Simulation summary

Task: estimate the DFT-LDA result for a bilayer of MoSiGeN4 (N-Ge-N-Mo-N-Si-N from the bottom) on WSi2N4 in AbBcBbA AbBcBbA stacking (sites labeled bottom to top, uppercase for anions and lowercase for cations, strained to the same lattice parameter) (remark: not checked against measurements).
Answer: relative stacking energy (reference: AbBcBbA BcCaCcB) 46.84 meV per unit cell, interlayer spacing d (between the facing atomic planes) 3.571 angstrom and electrostatic potential offset between vacuum plateaus (top minus bottom) 549.0 mV

Task: estimate the DFT-LDA result for a bilayer of MoSiGeN4 (N-Si-N-Mo-N-Ge-N from the bottom) on MoSi2N4 in AbBcBbA AbBcBbA stacking (sites lettered from the bottom, anions in capitals, strained to a common lattice) (remark: not checked against measurements).
Answer: relative stacking energy (reference: AbBcBbA BcCaCcB) 43.99 meV per unit cell, interlayer spacing d (between the facing atomic planes) 3.640 angstrom and electrostatic potential offset between vacuum plateaus (top minus bottom) -567.7 mV

Task: estimate the r²SCAN+rVV10 result for a parallel bilayer of MoGe2N4 with its upper layer shifted 5/12 of the cell's long diagonal from AbBcBbA AbBcBbA stacking (sites lettered from the bottom, anions in capitals, AbBcBbA BcCaCcB is at 1/3) (remark: not checked against measurements).
Answer: relative stacking energy (reference: AbBcBbA BcCaCcB) 9.67 meV per unit cell, interlayer spacing d (between the facing atomic planes) 2.890 angstrom and electrostatic potential offset between vacuum plateaus (top minus bottom) 81.2 mV